Computed values

crystal  space group  system  functional  remark  result
Si₆C₅Ge  #21  -  hybrid DFT (HSE06)  -  calculated largest Eg near the Fermi energy 0.899 eV; calculated energy separation between the highest filled and lowest empty states 0.899 eV
Ga₃Al₂N₂Sb₃  #8  (010) face, film 7.7 angstroms in thickness  DFT (r2SCAN)  -  γ_surf 0.10 J m-2
MnCoB₂  #26  Cr_Mn center, 12.5% Cr-doped  DFT (PBEsol)  -  lattice constant a 2.980 angstrom; length of lattice vector b 3.961 angstrom; lattice parameter c 5.298 angstrom; average distance from the dopant site to its 7 nearest neighbors 2.142 angstrom; relative change in mean atomic volume 0.067 %
Rh₄PtAl₅  #123  (110) face, film 4.2 angstroms in thickness  hybrid DFT (HSE06)  -  calculated electronic band gap 0.00 eV
Ag7In6  R-3m  (10-11) surface, 4.8 Å film  DFT (PBEsol)  -  mean density of states in a window of roughly ±0.2 eV centred on EF 0.491 states/eV per atom
CaCu₂Al₂  #139  (100) face, film 8.3 angstroms in thickness  DFT (LDA)  doubtful: it includes the strain energy of another functional's geometry  γ_surf 1.38 J m-2
Sc₄RhAg₃  #123  -  DFT (LDA)  -  mean density of states in a window of roughly ±0.4 eV centred on EF 0.869 states/eV per atom
InSn₅  #65  -  DFT (PBEsol)  doubtful: it relaxed to a cell whose proportions differ from the given one's by over 8%  mean density of states in a window of roughly ±0.2 eV centred on EF 0.485 states/eV per atom